TiGeSi2O8 (space group Immm, no. 71), neutral oxygen vacancy (next to 2 Si and 1 Ti), 36-site supercell by PBEsol (remark: doubtful: the moment doesn't fit the electron count, so bands are partly filled on this k-mesh) → total spin moment per cell 0.963 Bohr magnetons, largest single-site spin moment (m_max) 0.259 Bohr magnetons
FeCo2Ni2 (space group C2/m, no. 12), (100) slab, 10.6 Å slab by PBE → magnetic moment per atom 1.50 μB per atom
GeZrO4 (space group Cmmm, no. 65), (010) slab, 6.7 Å slab by r2SCAN → valence band maximum below the vacuum level 7.82 eV
Fe3CoPdNi (space group Amm2), (010) surface, 7.3 Å film by LDA → electronic DOS in a window of about ±0.2 eV centered on the Fermi energy 1.065 states/eV per atom, DOS spin polarization near E_F -70.84 %, largest single-site spin moment (m_max) 2.959 Bohr magnetons
NaCl-type lithium iodide, (110) slab, 6.3 Å slab by HSE06@PBE → valence band maximum below the vacuum level 6.09 eV [measured: LiI (Fm-3m): ionisation energy 7.3 eV (photoemission threshold)]
In2Ga3AlAs6 (space group Cm, no. 8) by MACE-MPA-0+D3(BJ) (machine-learned potential) → cell volume per atom 24.7 Å3/atom
GdInN2 (space group R-3m, no. 166), neutral gadolinium on the indium site, 28-site supercell by PBE → total spin moment per cell 56 Bohr magnetons, largest single-site spin moment (m_max) 6.763 Bohr magnetons
ordered Sn0.5Si0.5O2 (space group Cc, no. 9) by PBE → electron band mass 0.75 m0